First-principles data

Compound & System & Functional & Remark & log10 of the uptake rate ratio of Si₃N₄ to SiO₂ at 150 °C & log10 of the uptake rate ratio of Si₃N₄ to SiO₂ at 250 °C & log10 of the uptake rate ratio of Si₃N₄ to SiO₂ at 350 °C \\
\hline
a-Si₃N₄ (4.3 NH₂/nm², 4.3 NH/nm²) vs. a-SiO₂ (4.1 OH/nm²) & initial uptake of dicarbonyl(methylcyclopentadienyl)(nitrosyl)molybdenum with no inhibitor, precursor at 10 Pa & transition-state theory on HSE06-D3(BJ)//r2SCAN+rVV10 (no better than guessing on published processes) & r2SCAN+rVV10 missed its lab check on sticking probabilities; first steps on ideal surfaces, not a film's selectivity; one patch of a glass that a learned potential made; the slab has a lower form; this approach missed its lab check on selectivity & 2.6 & 2.0 & 1.6 \\